Calculated properties

Crystal	Case	Theory	Remark	Result
R-3m LaCuO2(01-12) on P-4m2 AlInAs2(001) [zincblende (100)]	-	r2SCAN+rVV10 with HSE06 band edges	-	band offset VBM(film) − VBM(substrate) -1.83 eV; band offset CBM(film) − CBM(substrate) 0.59 eV
ScSi(010)/Si(001) contact with P dopant atoms on interfacial Si sites	0.42×10¹⁴ per cm²	DFT-r2SCAN	the Fermi level reaches a band edge; an idealized interface; this method failed its lab check	ΔφBn, doped minus clean interface 0.00 eV
cubic ZnSe(100) deposited on tetragonal AlInP2(001) [zincblende (100)], coincidence cell 4	-	r2SCAN+rVV10 with HSE06 band edges	not checked against measurements	band offset VBM(film) − VBM(substrate) 0.10 eV; band offset CBM(film) − CBM(substrate) 0.25 eV
monoclinic Nb2Se3(10-1) on tetragonal SrCu2O2(100)	-	r2SCAN+rVV10	this method failed a lab check: work of separation	work per unit area to separate the interface into two free surfaces 0.74 J m-2